Calculated properties

HSE06 ΔSCF on r2SCAN+rVV10 geometries predicts that a Si atom (in F2Si; bonded to 2 F, and to 2 Si of the surface) of reacted SiF2 (inserted into a surface Si-Si bond) on (2×1)-reconstructed Si(100) surface with each dimer atom capped by one H (at a coverage of 0.85/nm²) (remark: its lab check passed, but had no case like this; other products may be lower) has a Si 2p3/2 binding energy (referenced to the vacuum level of the adsorbate-free surface, calibrated to one measured line) of 106.34 eV and a XPS chemical shift of Si 2p3/2 from the substrate component of 2.43 eV.